bixbyite In2O3 (space group Ia-3), Si on In's site next to a vacancy of O, charge +3, C1 symmetry, local vibrational mode: the highest of 4 | r2SCAN | fractional contribution of the defect's silicon atom to the kinetic energy of the mode: 0.43 | fraction of the mode's kinetic energy on an O atom 1.66 Å from the defect's Si (larger fraction of 2 such atoms): 0.35 | fractional contribution to the mode's kinetic energy from the smaller contributor of 2 oxygen atoms 1.66 Å from the defect's silicon: 0.19 | angle of the mode eigenvector to a ⟨110⟩ axis at the defect's silicon atom: 2 °
CuAu-I ordered InGaAs2 (space group P-4m2, no. 115), gallium-site beryllium (BeGa), In and Ga in alternate (001) planes (the real alloy is mostly random), charge -1, D2d symmetry, local vibrational mode: the highest of 2, 2-fold degenerate | r2SCAN | fractional contribution of the defect's beryllium atom to the kinetic energy of the mode: 0.93
wurtzite AlN (space group P63mc), Hf on Al's site next to interstitial H, charge 0, Cs symmetry, local vibrational mode: the 3rd highest of 3 | r2SCAN | fractional contribution of the defect's hydrogen atom to the kinetic energy of the mode: 0.94 | angle of the mode eigenvector to the crystallographic c axis at the defect's hydrogen atom: 14 °
α-GaN, gallium-site boron next to a native gallium interstitial (B_{Ga}–Ga_{i}), charge +1, Cs symmetry, local vibrational mode: the 2nd highest of 2, in a phonon gap | r2SCAN | mode kinetic energy fraction on N at 1.27 Å from the defect's B: 0.47 | fractional contribution of the defect's boron atom to the kinetic energy of the mode: 0.26 | fractional contribution to the mode kinetic energy from a Ga neighbour 1.93 Å away from the B of the defect: 0.22 | angle of the mode eigenvector to the crystallographic c axis at the defect's boron atom: 69 °
cuprite Cu2O, copper-site sodium next to hydrogen in an interstitial position (Na_{Cu}–H_{i}), charge +1, C1 symmetry, local vibrational mode: the 2nd highest of 6, a bend or wag of H across its bond to O | r2SCAN (remark: the structure may be metastable in r2SCAN) | fractional contribution of the defect's hydrogen atom to the kinetic energy of the mode: 0.97 | angle of the mode eigenvector to a ⟨111⟩ axis at the defect's hydrogen atom: 22 °
cubic BAs (space group F-43m, no. 216), arsenic-site carbon next to boron-site silicon (CAs–SiB), charge 0, C3v symmetry, local vibrational mode: the 8th highest of 9, 2-fold degenerate, in a phonon gap | r2SCAN | fraction of the mode's kinetic energy on an As atom 2.33 Å from the defect's Si (2nd largest fraction among 3 such atoms): 0.03 | fraction of the mode's kinetic energy on an As atom 2.33 Å from the defect's Si (3rd largest fraction among 3 such atoms): 0.03
MgO (space group Fm-3m, no. 225), magnesium-site boron next to magnesium-site boron (BMg–BMg), charge -1, C2v symmetry, local vibrational mode: the highest of 5, shared by the defect's B and B | r2SCAN | fraction of the mode's kinetic energy on one of the two B atoms of the defect: 0.47 | fraction of the mode's kinetic energy on the other of the two defect B atoms: 0.47 | fraction of the mode's kinetic energy on an O atom 1.45 Å from the defect's B (larger fraction of 2 such atoms): 0.02 | fractional contribution to the mode's kinetic energy from the smaller contributor of 2 oxygen atoms 1.45 Å from the defect's boron: 0.02 | angle of the mode eigenvector to a ⟨110⟩ axis at one of the defect's two boron atoms: 5 °
cubic Y2O3 (space group Ia-3, no. 206), oxygen-site nitrogen next to oxygen-site nitrogen (NO–NO), charge +2, C2 symmetry, local vibrational mode: the only one, mainly a stretch of N-N | r2SCAN | fraction of the mode's kinetic energy on one of the two N atoms of the defect: 0.50 | fraction of the mode's kinetic energy on the other of the two defect N atoms: 0.50 | angle between ⟨110⟩ and the displacement of the other of the two N atoms in the defect: 4 °